compound, system, functional, remark, ¹⁷O quadrupolar coupling constant C_Q [MHz]
amorphous InGaZnO4 generated with a cooling rate of 3 K/ps, "O atom (bonded to 2 In and 2 Ga; to 2 In and 1 Ga without the defect; 2.92 Å from the defect) at interstitial H (charge -1; as H on metal; nearest metals In at 1.8 Å, Ga at 2.7 Å, Zn at 2.9 Å, Ga at 2.9 Å and In at 2.9 Å)", LAK on r2SCAN geometries, such values missed their lab check; a learned potential made the glass; usually not the lowest form at this charge; includes a lasting rearrangement of the glass, -3.56